Zn2Cu4SiGeS8 (C2, No. 5), uniaxial strain ε = +3% along [010] by PBEsol -> m_e* 0.19 mₑ
C6H2F4O2 (P2_1/c, No. 14), +1% equibiaxial strain in (010) by rVV10 -> m_e* 0.62 mₑ
MnMgTeO6 (P312, No. 149) by LDA (remark: not the ground state) -> m_e* 0.89 mₑ
InGaMgSe2STe (P1, No. 1) by r²SCAN -> m_e* 0.21 mₑ
InK3H2F4 (C2/m, No. 12) by vdW-DF-C09 -> m_e* 1.40 mₑ
NaNbO3 (P4mm), +1.8% shear strain between [001] and [110] by PBEsol -> m_e* 0.46 mₑ
BaHfAsPO8 (Cm), +2.4% biaxial strain in the (100) plane by mBJ (remark: doubtful) -> m_e* 1.35 mₑ
CsTlIn2ICl3 (Cm) by HISS -> m_e* 0.78 mₑ
BSe (boron monoselenide) (R-3m, No. 166) by HSE06+D3 -> m_e* 0.34 mₑ
Zr2HfSiC4 (P3m1, No. 156) by HSE06 -> m_e* 0.54 mₑ
CAl4I6O (R3m, No. 160) by LDA -> m_e* 0.73 mₑ
NbTa3Y4O16 (C2, No. 5) by r²SCAN -> m_e* 4.98 mₑ
Ti2GeSiO8 (I-4) by PBEsol (remark: doubtful) -> m_e* 3.11 mₑ
Ta2Bi2PbO9 (I4/mmm, No. 139) by PBEsol -> m_e* 0.44 mₑ
Mg3TeSe2 (Immm, No. 71), +1% equibiaxial strain in (010) by WC -> m_e* 0.26 mₑ
In2MgSiO6 (R-3, No. 148), cell parameters taken from MgY2SiO6 by PBEsol -> m_e* 0.28 mₑ
CdNaF3 (Pm-3m, No. 221) by PBEsol+D3(BJ) -> m_e* 0.47 mₑ
TeAsI (P2_1/m, No. 11) by rev-vdW-DF2 -> m_e* 0.20 mₑ
Ta2Pb2BaO8 (R3m, No. 160) by PBEsol -> m_e* 0.98 mₑ
GaS (gallium(II) sulfide) (Pnnm, No. 58) by HSE06 (remark: doubtful) -> m_e* 0.65 mₑ
AlInSbAs (P3m1, No. 156) by HLE17 (remark: doubtful: the gap is so narrow that the bands may be inverted) -> m_e* 0.03 mₑ
Li2RbBrCl2 (Immm, No. 71), uniaxial strain ε = +1.6% along [010] by HSE06 -> m_e* 0.40 mₑ
BiInK2Cl6 (R3, No. 146) by PBEsol -> m_e* 0.76 mₑ
Sn6H16O4P2 (P-1, No. 2) by r²SCAN+D3(BJ) -> m_e* 0.57 mₑ